| formula | space group | system | theory | remark | result |
|---|---|---|---|---|---|
| TiAlCu3 | No. 166 | R-3m order with 37% unlike pairs | r2SCAN | - | volume per atom 13 Å³ per atom |
| DyCuNiGe2 | No. 119 | - | MACE-MPA-0 (machine-learned potential) | - | frequency of the lowest Γ-point optical mode (negative values denote imaginary frequencies) 56.04 cm^-1 |
| MgCd6S7 | No. 160 | - | PET-OMAD-S (machine-learned potential) | - | bulk modulus B_0 59 GPa |
| Ti2CrCoPt2Al2 | No. 22 | - | r2SCAN | doubtful | average DOS within approximately ±0.4 eV of the Fermi level 0.390 states/eV per atom; spin polarisation of the electronic states near the Fermi level 56.32 %; largest local spin magnetic moment μ_spin 1.459 μ_B |
| Lu2Cu2SrPbS6 | Amm2 | - | MACE-MPA-0 (machine-learned potential) | - | volume per atom 21 Å³ per atom |
| NaBaCdSb | No. 215 | - | r²SCAN+SOC | doubtful: it includes the strain energy of another functional's geometry | total-energy difference E − E(ordered F-43m) 108.6 meV atom⁻¹ |
| In5N2P2Sb | R3m | at 2 GPa | r2SCAN | - | calculated E_g 0.0 eV |
| C16H11N3 | P-1 | at 3 GPa | LDA | - | calculated smallest valence-to-conduction band gap at the same k-point 1.609 eV |